Crystal, Case, Theory, Shortest bond from adsorbate N to surface Ir [Å], Longest N-H bond length within the adsorbate [Å]
NH3 adsorbed on Ir(111) precovered with 1.2 (Cp) per nm², 1.61 nm² cell, rev-vdW-DF2, 2.15, 1.03